compound  symmetry  system  functional  result
NaCl-type SnTe  -  (2 1 0) slab  r2SCAN+rVV10  surface energy γ 0.4 J/m^2
AlGaIn2P4  P2221  -  r2SCAN+rVV10  rigidity modulus 43 GPa; E 109 GPa
AlGa2BaLiN4  I4/m  -  r2SCAN+rVV10  rigidity modulus 83 GPa; E 204 GPa
AlZnMn2  P4/mmm  -  r²SCAN  mass density 6.06 g cm⁻³; decomposition energy ΔEd (compound minus competing phases) 26 meV per atom; cohesive energy (E_coh) 3.07 eV atom⁻¹; total density of states (TDOS) at EF 0.46 per eV per atom
TaIn6Ni12Te12  P21/m  -  r2SCAN+rVV10  magnetic moment 0.0 μ_B/atom
Co2TiScSi2  P21/m  -  r²SCAN  mass density 5.37 g cm⁻³; decomposition energy ΔEd (compound minus competing phases) 9 meV per atom; cohesive energy (E_coh) 5.35 eV atom⁻¹; total density of states (TDOS) at EF 0.39 per eV per atom
Pd18P23S13  P1  -  r²SCAN  bulk modulus 65 GPa
ZnLu2Se4  P63mc  -  an optimally tuned hybrid (PBE-based)  tuned short-range Fock exchange fraction α 38.9 %; second central moment of the Wannier function used in the tuning procedure 2.48 Å²
MgCu32Sr15O32  P-4m2  -  B3LYP  magnetic moment 0.0 μ_B/atom
Nb3AsS6  P6322  -  r²SCAN  magnetic moment 0.0 μ_B/atom
La4ON  P4/nmm  -  r²SCAN  rigidity modulus 38 GPa; E 92 GPa
Pt2Co  I4/mmm  -  r²SCAN  elongation of the Wulff shape 1; flatness of the Wulff construction 1.24; mean specific surface energy of the Wulff polyhedron 1.86 J/m^2; formation energy of a 5 nm nanoparticle 0.057 eV atom⁻¹; particle sphericity from the Wulff construction 0.93
AlFe3Ti3Sb3  Imm2  -  HSE06  theoretical minimum direct energy gap 1.38 eV; theoretical Eg^SOC 1.28 eV
ZnW2  Cmme  -  OFR2  formation energy from the elements 0.1 eV atom⁻¹
AlF4  I41/amd  -  G0W0@r2SCAN  offset of the lowest direct bandgap above the fundamental bandgap in one-shot GW before excitonic corrections 0.02 eV
ZnSrBaTeO6  R-3  (01-12) slab  band alignment (HSE06, as a correction to r2SCAN+rVV10)  band-edge margin for hydrogen production at pH 7 with the HSE06 hybrid functional 2.61 eV; band-edge overpotential for oxygen evolution χ(O₂) at pH 7 (HSE06) 0.41 eV; HSE06 limiting driving force for water splitting at pH 7 on the most stable surface 0.41 eV